Task: estimate the PBEsol result for tetragonal YBiV2O8 (I-4m2, #119) (+3% (110) biaxial strain).
Answer: length of lattice vector a 7.169 Å, lattice parameter c 6.518 Å, D_calc 5.246 g/cm3, avg. NN distance rNN 1.823 Å, shortest V–X distance (X in the first shell) 1.718 Å and longest V–neighbour distance in the first coordination sphere 1.724 Å

Q: What does PBEsol give for half-Heusler YNiBi (+3% biaxial (001) strain at constant perpendicular cell length) (remark: doubtful: the gap is so narrow that the bands may be crossed or inverted)?
A: The calculated smallest direct gap is 0.188 eV.